Computed values

| formula | system | functional | remark | result |
|---|---|---|---|---|
| otherwise H-terminated Si(001)-(2×1) | reaction GeH3C4H9(g) → GeH2C4H9* + H* (dissociative adsorption) at the two atoms of one dimer (bare Si and bare Si), cell area 2.36 nm² | HSE06-D3(BJ)//r2SCAN+rVV10 with a ωB97M-V cluster correction | not checked against measurements | E(pre-reaction complex) − E(surface) − E(gas-phase reactant) -0.70 eV; energy change on forming the product from the separated reactants -2.79 eV |
| α-cristobalite SiO2(101) with 4.9 Q3 silanols (single Si-OH) per nm² | reaction O-SiH2(NHtBu)* + NH3 → O-SiH2(NH2)* + tBuNH2 (co-reactant's ligand exchange; following O-H* + SiH2(NHtBu)2 → O-SiH2(NHtBu)* + tBuNH2; the grafted Si is bonded to one O of the surface), 1.63 nm² supercell | rev-vdW-DF2//r2SCAN+rVV10 | not checked against measurements | adsorption energy before reaction, E(adsorbed) − E(separated) -0.65 eV; energy of the separated products relative to the separated reactants 0.43 eV; reaction energy from separated reactants to separated products, best site found 0.14 eV |
| fluorinated α-phase Al2O3(0001) with 15.3 F per square nanometre | ligand transfer F* + BCl3 → Cl* + BFCl2, which hands Cl to a top Al atom (originally bonded to 3 O and 3 F; already with 2 Cl in place of as many F), 1.37 nm² supercell | r2SCAN+rVV10 | not checked against measurements | E_ads of the reactant prior to reaction (more negative = stronger binding) -0.33 eV |
| clean Si(001)-2×1 with a single Ge atom at the nearest non-bonded equivalent surface site | reaction PH3(g) → PH2* + H* (dissociative adsorption) at the two atoms of one dimer (bare Si and bare Si), 2.36 nm² supercell | r2SCAN+rVV10 | not checked against measurements; the adsorbed state is at another site | adsorption energy before reaction, E(adsorbed) − E(separated) -1.36 eV |